DFT results

We ran finite-field PBEsol on those unreacted O-H bonds that were held in place (1 per cell) around the step Hf-O-H* + TiCl4 → Hf-O-TiCl3* + HCl (earlier: HfCl4 binds at O-H and loses Cl as HCl, then H2O replaces the grafted group's Cl with OH, releasing HCl (three times)) on Q³ α-cristobalite SiO2(101) surface (4.9 SiOH nm⁻²) (1.6 nm² surface cell) (remark: not checked against measurements; each bond is taken as a local mode) and found that its total stretching-mode intensity I_IR before the reaction step (surface-normal field) is 9 km/mol.